Computed values

At the r²SCAN level, Tl2U3OsO12 (space group Cm, No. 8) shows an average volume of thallium atoms by Bader partitioning of 36.2 Å3, an average volume of uranium atoms by Bader partitioning of 14.8 Å3, an average volume of osmium atoms by Bader partitioning of 10.6 Å3 and an average volume of oxygen atoms by Bader partitioning of 15.9 Å3.
At the r2SCAN+rVV10 level, Tl2CaUSe4 (space group P2/m, No. 10) shows an average volume of thallium atoms by Bader partitioning of 31.1 Å3, an average volume of calcium atoms by Bader partitioning of 13.9 Å3, an average volume of uranium atoms by Bader partitioning of 21.1 Å3 and an average volume of selenium atoms by Bader partitioning of 34.3 Å3.